Computed values

[DFT-HSE06] ordered Cs1.5Rb1.5Bi (P3m1), (11-20)-oriented surface, 9.7 Å thick layer (remark: doubtful: it includes the strain energy of another functional's geometry): E_surf = 0.20 J m-2
[PBE0@PBE] W2SnS4Se2, nanosheet (remark: doubtful): CBM depth below vacuum = 4.44 eV
[SCAN+rVV10] Mg14NiSn intermetallic (Amm2), neutral Mg vacancy (VMg) (site 4 of 7), periodic cell with 32 atoms: near-Fermi-level density of states (DOS, window half-width ≈ 0.4 eV) = 0.384 states/eV per atom
[DFT-PBEsol] Fe2Pt4Pd3 intermetallic (C2/m), (100)-oriented surface, 8.2 Å thick layer: net spin moment = 0.96 μB per atom
[DFT-r2SCAN] corundum-type Ga2O3, Ga-site Be (BeGa), site fraction 1/16: net μ_spin per cell = 1 μ_B, largest local magnetic moment (spin contribution) = 0.197 μ_B
[DFT (LDA)] LaCuZnGa2 (I-4m2), (100) surface, 8.5 Å film: near-Fermi-level density of states (DOS, window half-width ≈ 0.2 eV) = 0.657 states/eV per atom
[DFT-r2SCAN] titanium gallium carbide Ti3GaC (P4/mbm): V/N = 14.2 Å3/atom
[vdW-DF2] Nb3Ir intermetallic (Pm-3n), Ir-site Zn (ZnIr), site fraction 1/8 (remark: doubtful: it includes the strain energy of another functional's geometry): ΔE_sub = 1.45 eV
[DFT-r2SCAN] Heusler HfCu2Al (Fm-3m), neutral Cu-on-Al antisite, 32-atom cell: mean outward relaxation of the nearest neighbours around the defect = 0.000 Å, max. displacement of host atoms = 0.020 Å
[DFT (LDA)] ordered Mg0.2Zn0.8O (R3m), O-site N (NO) (site 2 of 5), site fraction 1/20 (remark: doubtful: it includes the strain energy of another functional's geometry): ΔE_sub = 4.30 eV
[DFT-r2SCAN] 2H-SiC (P6_3mc), Si-site Ge (GeSi), site fraction 1/24: lattice constant a = 3.080 Å, lattice parameter c = 5.058 Å, ⟨d_NN⟩ (dopant site, 4-fold coordination) = 1.958 Å, relative variation of the volume per atom = 0.614 %
[MS-PBEl] Fe8Al (I4/mmm): near-Fermi-level density of states (DOS, window half-width ≈ 0.4 eV) = 0.822 states/eV per atom, electron spin polarization in an energy window around E_F = -31.13 %, largest local magnetic moment (spin contribution) = 2.511 μ_B
[DFT-HSE06] majindeite (Mg2Mo3O8), Mg-site Bi (BiMg) (6-fold site), site fraction 1/4 (remark: doubtful: this method may have relaxed the cell to another structure than the given one): theoretical largest spacing between adjacent energy levels near the Fermi level = 1.252 eV, theoretical energy gap between occupied and unoccupied states = 0.000 eV
[r2SCAN+SOC] ordered Zr0.5Ti0.5Au3 (C2/m): near-Fermi-level density of states (DOS, window half-width ≈ 0.4 eV) = 0.586 states/eV per atom
[HSE03] zirconium nickel silicide ZrNi2Si2 (I4/mmm), Si-site Zn (ZnSi), site fraction 1/10: near-Fermi-level density of states (DOS, window half-width ≈ 0.4 eV) = 0.466 states/eV per atom
[DFT-r2SCAN] fluorite-type PtSn2: lattice constant a = 6.484 Å; vs experimental value: a = 6.425 Å (fluorite type)